When gallium replacing germanium (Ga_Ge) (site 1 of 3) in hexagonal Fe₆MnGe₆ (#191) (16.7% Ga doping) is calculated with PBEsol+DMFT, the maximum long-time d-shell magnetic moment in the paramagnetic phase is 3.500 μ_B and the largest instantaneous d-shell moment m_inst is 3.653 μ_B.
When manganese replacing cobalt (Mn_Co) (site 2 of 3) in trigonal AlCo₄W (#164) (1/24 substitution) is calculated with PBEsol+DMFT, the maximum long-time d-shell magnetic moment in the paramagnetic phase is 0.665 μ_B and the largest instantaneous d-shell moment m_inst is 2.093 μ_B.
We ran PBEsol+DMFT on tetragonal WMnCu₆Se₈ (#115) and found that its maximum long-time d-shell magnetic moment in the paramagnetic phase is 3.744 μ_B and its largest instantaneous d-shell moment m_inst is 3.942 μ_B.
We ran PBEsol+DMFT on Br substituting for S (site 4 of 8) in WMo2VS8 (P3m1) (1 in 24) and found that its maximum long-time d-shell magnetic moment in the paramagnetic phase is 0.456 μ_B and its largest instantaneous d-shell moment m_inst is 1.845 μ_B.
When orthorhombic CrTaHf (#74) is calculated with PBEsol+DMFT, the maximum long-time d-shell magnetic moment in the paramagnetic phase is 0.399 μ_B, the largest instantaneous d-shell moment m_inst is 2.067 μ_B and the mass enhancement m*/m is 1.221.
We ran PBEsol+DMFT on orthorhombic MnB₄ (010) (#58) (10.7 Å thick layer) and found that its maximum long-time d-shell magnetic moment in the paramagnetic phase is 0.451 μ_B, its largest instantaneous d-shell moment m_inst is 1.943 μ_B and its mass enhancement m*/m is 1.580.
When a neutral Co-on-As antisite (site 2 of 3) in La2Co3PtAs4 (P-4m2) (30-atom cell) is calculated with PBEsol+DMFT, the maximum long-time d-shell magnetic moment in the paramagnetic phase is 1.368 μ_B and the largest instantaneous d-shell moment m_inst is 1.746 μ_B.
We ran PBEsol+DMFT on trigonal Al₂Ir₃Mn (#164) and found that its maximum long-time d-shell magnetic moment in the paramagnetic phase is 3.709 μ_B and its largest instantaneous d-shell moment m_inst is 3.850 μ_B.
When gold replacing zinc (Au_Zn) in rhombohedral Zn₂SbNi₃O₈ (#166) (1/4 substitution) is calculated with PBEsol+DMFT (remark: not the ground state), the maximum long-time d-shell magnetic moment in the paramagnetic phase is 1.770 μ_B and the largest instantaneous d-shell moment m_inst is 1.848 μ_B.
We ran PBEsol+DMFT on tetragonal VBa₂O₄ (#139) and found that its maximum long-time d-shell magnetic moment in the paramagnetic phase is 0.954 μ_B and its largest instantaneous d-shell moment m_inst is 1.562 μ_B.
When nitrogen replacing oxygen (N_O) in cubic perovskite NbBaO₃ (1/24 substitution) is calculated with PBEsol+DMFT, the maximum long-time d-shell magnetic moment in the paramagnetic phase is 0.181 μ_B and the largest instantaneous d-shell moment m_inst is 1.482 μ_B.
We ran PBEsol+DMFT on orthorhombic Zn₃Ni₂Ba (#63) and found that its maximum long-time d-shell magnetic moment in the paramagnetic phase is 0.048 μ_B, its largest instantaneous d-shell moment m_inst is 0.906 μ_B and its mass enhancement m*/m is 1.142.